First-principles data

| Crystal | System | Functional | Remark | Change in adsorption energy relative to the clean surface (positive = weaker binding) [eV] |
|---|---|---|---|---|
| CH3 adsorbed on Mo(321) precovered with 1.2 PhEt per nm² | 1.67 nm² cell, PhEt: ethylbenzene | r²SCAN+rVV10//rev-vdW-DF2 | the same calculation in rev-vdW-DF2 missed its lab check on clean surfaces; the clean surface's cell may differ in width | 0.03 |
| Ru(CO)2 adsorbed on Ru(0001) precovered with 9.8 O per nm² | 1.02 nm² cell | optB88-vdW//rev-vdW-DF2 | the same calculation in rev-vdW-DF2 missed its lab check on clean surfaces; a ligand is bound by another atom than usual | 0.82 |
| CH2OH/Ir(211) (methylcyclopentadienyl precoverage 1.6 nm⁻²) | in-plane cell area 1.82 nm² | RPBE//rev-vdW-DF2 | the same calculation in rev-vdW-DF2 missed its lab check on clean surfaces; an adsorbed state may be short-lived; the clean surface's cell may differ in width | 0.16 |
| Co(CO)3(NO) adsorbed on the H-precovered (12.8 nm⁻²), Co/Si-terminated CoSi(100) surface | in-plane cell area 1.17 nm² | RPBE//rev-vdW-DF2 | the same calculation in rev-vdW-DF2 missed its lab check on clean surfaces; the layer rearranges into a higher form than its reference, and a lower one may exist; an adsorbed state may be short-lived; it may split as it lands; a pose with a barely broken bond is lower | 1.64 |
| SiH2CH3 on NiSi(111) with mixed Ni/Si termination and a dmap precoverage of 1.9 per nm² | 1.54 nm² cell, dmap: 1-dimethylamino-2-propoxide | optB88-vdW//rev-vdW-DF2 | the same calculation in rev-vdW-DF2 missed its lab check on clean surfaces; the layer has a lower arrangement that the search missed; the clean surface's cell may differ in width | -0.03 |
| SiH2Cl2 adsorbed on Si-terminated Mo3Si(110) precovered with 17.7 Mo per nm² | 1.35 nm² cell | r²SCAN+rVV10//rev-vdW-DF2 | the same calculation in rev-vdW-DF2 missed its lab check on clean surfaces; an adsorbed state may be short-lived; it may split as it lands; it binds differently on the clean surface | 0.27 |
| Al(CH3)2Cl on the Al-precovered (16.4 atoms nm⁻²), Al/Sc-terminated Al3Sc(111) surface | in-plane cell area 1.16 nm² | RPBE//rev-vdW-DF2 | the same calculation in rev-vdW-DF2 missed its lab check on clean surfaces; the surface itself rearranges; an adsorbed state may be short-lived; it binds differently on the clean surface | -0.22 |
| Rh(acac)(cod) adsorbed on Rh(211) precovered with 7.9 NH per nm² | 1.78 nm² cell, acac: acetylacetonate, cod: 1,5-cyclooctadiene | optB88-vdW//rev-vdW-DF2 | the same calculation in rev-vdW-DF2 missed its lab check on clean surfaces; it binds differently on the clean surface | 1.82 |
| NiCp(NO) adsorbed on Si-terminated NiSi2(111) precovered with 7.8 Cl per nm² | in-plane cell area 1.15 nm² | RPBE//rev-vdW-DF2 | the same calculation in rev-vdW-DF2 missed its lab check on clean surfaces; an adsorbed state may be short-lived; it binds differently on the clean surface | 0.32 |
| CH* on Si-terminated tetragonal WSi2(112) precovered with 14.5 Si*/nm² | in-plane cell area 1.24 nm² | rev-vdW-DF2 | this method missed its lab check on clean surfaces; the surface itself rearranges; the search may have missed a lower arrangement of the layer | -0.31 |
| SiH3CH3 adsorbed on Si-terminated tetragonal MoSi2(112) precovered with 12.1 O per nm² | 1.24 nm² cell | RPBE//rev-vdW-DF2 | the same calculation in rev-vdW-DF2 missed its lab check on clean surfaces; the surface itself rearranges; the layer has a lower arrangement that the search missed; may include a further rebuilding of the surface; it binds differently on the clean surface | -0.20 |
| Al(C2H5)3 adsorbed on Al/Rh-terminated RhAl(110) precovered with 5.9 Cl per nm² | 1.01 nm² cell | r²SCAN+rVV10//rev-vdW-DF2 | the same calculation in rev-vdW-DF2 missed its lab check on clean surfaces; the layer rearranges into a higher form than its reference, and a lower one may exist; it may split as it lands; it binds differently on the clean surface | 0.77 |